An ultrathin sheet of Bi2Ga2As3Br3 was studied in r2SCAN+rVV10 (remark: doubtful), where its conduction band minimum below the vacuum level equals 4.79 eV.
A sheet of Y2OSe2 was studied in PBEsol, where its conduction band minimum below the vacuum level equals 4.69 eV.
Within PBEsol, an ultrathin sheet of SnBiSbTe4 (uniaxial strain of +3% in the sheet plane, transverse to the shortest primitive vector, no Poisson relaxation) is found to have a conduction band minimum below the vacuum level of 4.62 eV.
An ultrathin sheet of HSnPO3 was studied in PBEsol, where its conduction band minimum below the vacuum level equals 2.03 eV.
Within HSE06@PBE, an ultrathin sheet of P is found to have a conduction band minimum below the vacuum level of 3.98 eV.
Within LDA, a sheet of Sb2S3 is found to have a conduction band minimum below the vacuum level of 4.46 eV.
An ultrathin sheet of HfNI (biaxially strained in plane by -2%) was studied in optB88-vdW, where its conduction band minimum below the vacuum level equals 4.16 eV.
Within PBE, an ultrathin sheet of ScSbSTe2 (remark: doubtful) is found to have a conduction band minimum below the vacuum level of 4.75 eV.
Within LDA, a sheet of SnGeSe2 (+1% uniaxial strain along a shortest lattice vector) (remark: doubtful) is found to have a conduction band minimum below the vacuum level of 3.79 eV.
An ultrathin sheet of WMo3S8 was studied in PBE, where its conduction band minimum below the vacuum level equals 4.22 eV.
An ultrathin sheet of WRe2S3Se3 was studied in HSE06@PBE (remark: doubtful), where its conduction band minimum below the vacuum level equals 4.02 eV.
Within rev-vdW-DF2, an ultrathin sheet of Hf2TiS3Se3 (biaxially strained in plane by +3%) is found to have a conduction band minimum below the vacuum level of 5.49 eV.
An ultrathin sheet of Ba3SnO4 (uniaxial Δa/a0 = -1%, with a the shortest lattice vector) was studied in HSE06@PBE (remark: doubtful), where its conduction band minimum below the vacuum level equals 3.03 eV.
Within HSE06@PBE, an ultrathin sheet of Hf2Sn2TeS3Se4 (remark: doubtful) is found to have a conduction band minimum below the vacuum level of 5.74 eV.
Within r2SCAN, an ultrathin sheet of ZrSeTe (biaxially strained in plane by +1.5%) (remark: doubtful) is found to have a conduction band minimum below the vacuum level of 4.88 eV.
A sheet of Ti2S3Se (on the lattice of Hf2S3Se) was studied in PBE, where its conduction band minimum below the vacuum level equals 5.51 eV.